formula	space group	system	functional	result
alpha-BeO	-	point defect Cu_i	the study of a defect (r²SCAN, against HSE06's band edges)	ΔHf of the defect at EF = E_VBM + Eg/2 in its most favorable growth limit 9.12 eV; interstitial E_f at EF = Eg/2 (elemental chemical potential) 9.12 eV
Cu2ZnGeSeS3	Cm	-	r²SCAN+rVV10	B0 83 GPa
trirutile VTa2O6	-	point defect v_O^×, in the oxygen-rich limit	r²SCAN	formation energy 6.7 eV
orthorhombic GdSeO3Cl	Pnma	-	r²SCAN	ΔEf -2.2 eV per atom
orthorhombic IrY4Se3	Cmmm	-	r²SCAN+rVV10	largest local moment 0.11 μB; magnetization 0.00 T; Fermi-level spin polarization magnitude 0.00 %; E(lowest non-FM order) − E(FM) -5 meV per magnetic atom
tetragonal In2Ru	P4/mmm	-	r²SCAN	shear modulus 61 GPa; elastic modulus 156 GPa
cubic LiSiB	F-43m	-	HSE	computed lowest direct bandgap 3.16 eV; density 2.47 g/cm³; energy above the lowest-energy combination of other phases 40 meV per atom
orthorhombic PdDyGe	Imm2	-	r²SCAN	B0 109 GPa
triclinic AlGa7O12	P-1	point defect S_i	r²SCAN, against HSE06's band edges	defect donor level below the conduction band edge 1.98 eV; acceptor energy level EA measured from the top of the valence band 4.03 eV; deepest defect energy level (above the VBM or below the CBM, whichever is closer) 2.19 eV
blue gold (In2Au)	-	(110) face	r²SCAN+rVV10	surface energy per unit area 0.9 J m-2
trigonal Zn2SrAs2	P-3m1	-	r²SCAN+rVV10	computed band gap 0.7 eV
cubic Sn2IrLi	Fm-3m	-	r²SCAN	atomic volume 18 A^3/atom